Calculated properties

| crystal | space group | system | observed | functional | remark | result |
|---|---|---|---|---|---|---|
| MgNiSnO4 (magnesium nickel tin oxide) | Imma, orthorhombic | - | - | DFT (r2SCAN) | - | energy of formation -2.0 eV/atom |
| Ge3TeS2 | P3m1, trigonal | - | - | DFT (r2SCAN) | - | density-of-states mass of the electrons 0.85 mₑ; density-of-states mass of the holes 1.16 mₑ; mean hole mass in r2SCAN 0.31 mₑ; electrons' least distance to the next band, among the states near their edge 0.43 eV; electron mass in the lightest direction 0.13 mₑ; electron mass in the heaviest direction 0.34 mₑ |
| TlAg7Al8S16 (thallium silver aluminum sulfide) | I-4, tetragonal | - | - | G0W0 with spin-orbit coupling | - | calculated band gap 2.2 eV |
| Nb3N (niobium nitride) | Pnma, orthorhombic | (100)-oriented surface | - | DFT (LDA) | - | surface energy 2.7 J/m2 |
| β-tin (001) | - | - | Sn (β, I41/amd): work function = 4.39 eV (photoelectric threshold) | r2SCAN+rVV10 | - | work function 4.2 eV |
| Zr30GaSn18Si5 (zirconium gallium tin silicide) | R-3m, rhombohedral | - | - | DFT (r2SCAN) | - | bulk modulus 117 GPa |
| YZrN2 (yttrium zirconium nitride) | R-3m, rhombohedral | v_{N}[0], N-rich | - | DFT (r2SCAN) | - | defect formation energy 4.3 eV |
| MgZr2 intermetallic | R-3m, rhombohedral | - | - | DFT (r2SCAN) | - | shear modulus 45 GPa; Young's modulus 111 GPa |
| MnCr2Te4 | C2/m | - | - | hybrid DFT (HSE06) | - | calculated band gap 0.0 eV |
| SbTe2Se6 (20-1) | C2/m, monoclinic | - | - | r2SCAN+D4 | - | surface energy 0.1 J/m2 |
| Ga4AsP3 | Amm2, orthorhombic | - | GaP0.75As0.25 (alloy, F-43m): band gap = 2.12 eV (300 K, indirect, single-crystal epitaxial film, optical measurement) | hybrid DFT (HSE06) | - | calculated least direct gap 2.11 eV; calculated band gap with spin-orbit coupling 1.95 eV |
| lanthanum sulfate | R-3c, rhombohedral | - | - | DFT (r2SCAN) | - | shear modulus 11 GPa; Young's modulus 30 GPa |
| Ca3PI3 | I4132 | - | - | DFT (r2SCAN) | - | energy of formation -1.8 eV/atom |
| Cu2HgSiSeS3 | Cm | - | - | hybrid DFT (HSE06) | - | calculated band gap 1.4 eV |
| Ta4N5 (tantalum nitride) | I4/m, tetragonal | Mg_{i} | - | DFT (LDA) | - | binding energy of one added Mg atom 0.64 eV; voltage for one added Mg atom 0.32 V; volume that one added Mg atom takes up 3.7 Å³; change of the cell's net moment with one Mg atom added 0.00 μB |
| MnZr3Se8 (manganese zirconium selenide) | R-3m, rhombohedral | - | - | r2SCAN+rVV10 | - | density 5.28 g/cm³; energy above competing phases 67 meV/atom; cohesive energy 4.87 eV/atom; states at Fermi level 0.16 per eV per atom |
| Mg3Pt | P63cm | (11-20) surface | - | DFT (r2SCAN) | - | surface energy 1.0 J/m2 |
| CuGa5S8 | F-43m | - | - | DFT (r2SCAN) | - | density 4.32 g/cm³; energy above competing phases 100 meV/atom; cohesive energy 3.67 eV/atom |
| SnGeS2 | Pmc21, orthorhombic | - | - | DFT (r2SCAN) | - | net moment 0.0 μB/atom |
| Sc4In2O (scandium indium oxide) | I4/mmm, tetragonal | - | - | r2SCAN+rVV10 | - | net moment 0.0 μB/atom |
| GaSiO3 | I41/a, tetragonal | - | - | hybrid DFT (HSE06) | - | calculated least direct gap 4.39 eV |
| Ho3TaO7 (holmium tantalum oxide) | C2221, orthorhombic | - | - | HSE06 with spin-orbit coupling where it matters, over all directions | without spin-orbit coupling | mean electron mass 1.45 m_e |
| Nb3MoO8 | Cm | - | - | r2SCAN+U+rVV10 | - | shear modulus 45 GPa; Young's modulus 125 GPa |
| La8Hf15Ir16Zn | P-4m2 | no spin | - | DFT (r2SCAN) | - | volume 22 Å³/atom |